- Cd4S3Te in Cm: Stillinger-Weber (force field) bulk modulus B 56 GPa
- RbKAuAs in Ama2: MACE-MPA-0 (machine-learned potential) bulk modulus B 20 GPa
- Ba2SrNSb in P4/mmm: PET-MAD-S 1.6+D3(BJ) (machine-learned potential) bulk modulus B 46 GPa
- InGa2AlSb4 in R3m: PBEsol bulk modulus B 49 GPa
- LaTiC in Pmmn: PET-OMat-S (machine-learned potential) bulk modulus B 51 GPa
- RbZnScBr6 in P312: PET-OMAD-S (machine-learned potential) bulk modulus B 16 GPa
- InAl4N5 in I-4m2: PBEsol bulk modulus B 186 GPa
- ScSbSe3 in P2_1/m: PET-OMat-S (machine-learned potential) bulk modulus B 23 GPa
- D022 NbAl3 in I4/mmm: PBEsol bulk modulus B 134 GPa
- NbRuNiCu in Pmmm: PBEsol bulk modulus B 235 GPa
- Heusler TaRu2Al in Fm-3m: r2SCAN bulk modulus B 261 GPa
- SrYSi in P4/nmm: PBEsol bulk modulus B 41 GPa